Simulation summary

Q: What does DFT-r2SCAN give for the Y-Co-In compound Y8CoIn3 (P63mc)?
A: The elastic constant C11 is 101 GPa, the elastic constant C12 is 39.5 GPa, the elastic constant C13 is 36.6 GPa, the elastic constant C33 is 71.6 GPa and the elastic constant C44 is 40.0 GPa.

Q: What does r²SCAN+rVV10 give for YbMg2Sb2 (P-3m1)?
A: The elastic constant C11 is 90.7 GPa, the elastic constant C12 is 33.0 GPa, the elastic constant C13 is 24.8 GPa, the elastic constant C33 is 78.3 GPa, the elastic constant C44 is 35.4 GPa and the elastic constant C14 is 5.4 GPa.

Task: estimate the DFT-r2SCAN result for Bi2InS4F (C2/m) (remark: elastically unstable).
Answer: elastic constant C11 63.6 GPa, elastic constant C12 28.9 GPa, elastic constant C13 27.8 GPa, elastic constant C22 109 GPa, elastic constant C23 33.0 GPa and elastic constant C33 63.3 GPa

Q: What does DFT-r2SCAN give for MgGeP (P-3m1)?
A: The elastic constant C11 is 106 GPa, the elastic constant C12 is 53.7 GPa, the elastic constant C13 is 17.8 GPa, the elastic constant C33 is 152 GPa, the elastic constant C44 is 23.8 GPa and the elastic constant C14 is -0.6 GPa.

Task: estimate the DFT-r2SCAN result for Ag2MnSb2S6 (C2/m).
Answer: elastic constant C46 2.5 GPa

Q: What does DFT-r2SCAN give for the Co-Ni-Pt compound Co2NiPt6 (Fmmm)?
A: The elastic constant C11 is 351 GPa, the elastic constant C12 is 182 GPa, the elastic constant C13 is 213 GPa, the elastic constant C22 is 319 GPa, the elastic constant C23 is 184 GPa and the elastic constant C33 is 348 GPa.

Task: estimate the DFT-r2SCAN result for Mg2MnIn3S8 (C2/m).
Answer: elastic constant C44 22.1 GPa, elastic constant C55 24.6 GPa, elastic constant C66 29.5 GPa, elastic constant C15 -13.8 GPa, elastic constant C25 11.6 GPa and elastic constant C35 -0.9 GPa

Q: What does DFT-r2SCAN give for the Ba-Zr-Zn compound BaZrZn4 (P6/mmm)?
A: The elastic constant C11 is 136 GPa, the elastic constant C12 is 41.7 GPa, the elastic constant C13 is 22.4 GPa, the elastic constant C33 is 107 GPa and the elastic constant C44 is 14.1 GPa.

Task: estimate the r²SCAN+rVV10 result for C6H4Br2 (P21/c).
Answer: elastic constant C44 7.8 GPa, elastic constant C55 3.6 GPa, elastic constant C66 4.9 GPa, elastic constant C15 -0.3 GPa, elastic constant C25 0.0 GPa and elastic constant C35 0.0 GPa

Task: estimate the DFT-r2SCAN result for the Ca-Ga compound CaGa8 (I4/mmm).
Answer: elastic constant C11 78.6 GPa, elastic constant C12 33.5 GPa, elastic constant C13 45.7 GPa, elastic constant C33 54.8 GPa, elastic constant C44 15.7 GPa and elastic constant C66 0.4 GPa

Q: What does DFT-r2SCAN give for barium gold silicide (Ba3Au4Si4) (C2/m)?
A: The elastic constant C11 is 114 GPa, the elastic constant C12 is 51.8 GPa, the elastic constant C13 is 48.8 GPa, the elastic constant C22 is 120 GPa, the elastic constant C23 is 47.8 GPa and the elastic constant C33 is 79.1 GPa.

Task: estimate the r²SCAN+rVV10 result for Sr(OH)Cl·4H2O (P-1).
Answer: elastic constant C44 6.1 GPa, elastic constant C55 27.0 GPa, elastic constant C66 9.2 GPa, elastic constant C14 0.4 GPa, elastic constant C15 11.3 GPa and elastic constant C16 3.2 GPa

Task: estimate the r²SCAN+rVV10 result for LiBH4·H2O (P21/c).
Answer: elastic constant C46 -1.1 GPa

Task: estimate the r²SCAN+rVV10 result for palladium indium fluoride (Pd2InF8) (C2/m).
Answer: elastic constant C46 4.3 GPa

Task: estimate the DFT-r2SCAN result for the Ag-Zn-Al compound AgZn7Al12 (R-3).
Answer: elastic constant C15 -1.9 GPa

Q: What does DFT-r2SCAN give for the Hf-Co-Ga compound Hf2Co4Ga3 (C2/m)?
A: The elastic constant C46 is 21.6 GPa.

Q: What does r²SCAN+rVV10 give for C28H22CuN8O6 (P-1)?
A: The elastic constant C11 is 54.9 GPa, the elastic constant C12 is 17.6 GPa, the elastic constant C13 is 30.6 GPa, the elastic constant C22 is 19.6 GPa, the elastic constant C23 is 12.1 GPa and the elastic constant C33 is 49.9 GPa.

Q: What does DFT-r2SCAN give for YPtZn2Al (Imm2)?
A: The elastic constant C44 is 45.0 GPa, the elastic constant C55 is 48.2 GPa and the elastic constant C66 is 44.0 GPa.

Task: estimate the DFT-r2SCAN result for the Ti-Mn-Co compound Ti4MnCo (P4/mmm).
Answer: elastic constant C11 219 GPa, elastic constant C12 50.4 GPa, elastic constant C13 83.8 GPa, elastic constant C33 134 GPa, elastic constant C44 84.3 GPa and elastic constant C66 47.2 GPa

Q: What does DFT-r2SCAN give for the Ca-Y-Ag-Al compound CaY2Ag2Al7 (R-3m)?
A: The elastic constant C11 is 161 GPa, the elastic constant C12 is 37.9 GPa, the elastic constant C13 is 47.5 GPa, the elastic constant C33 is 169 GPa, the elastic constant C44 is 54.9 GPa and the elastic constant C14 is -3.4 GPa.

Q: What does r²SCAN+rVV10 give for the Cs-Bi compound Cs3Bi2 (C2/c)?
A: The elastic constant C11 is 18.3 GPa, the elastic constant C12 is 10.9 GPa, the elastic constant C13 is 6.1 GPa, the elastic constant C22 is 15.8 GPa, the elastic constant C23 is 11.2 GPa and the elastic constant C33 is 21.1 GPa.

Task: estimate the r²SCAN+U result for Cu2Fe3Nb(PO4)6 (P1).
Answer: elastic constant C45 7.9 GPa, elastic constant C46 -1.5 GPa and elastic constant C56 4.7 GPa

Task: estimate the DFT-r2SCAN result for Na2HP3O9 (P-1).
Answer: elastic constant C24 -2.4 GPa, elastic constant C25 -0.3 GPa, elastic constant C26 2.1 GPa, elastic constant C34 0.9 GPa, elastic constant C35 1.7 GPa and elastic constant C36 -0.9 GPa

Task: estimate the r²SCAN+rVV10 result for β-Sb2Te3 (C2/m).
Answer: elastic constant C46 0.1 GPa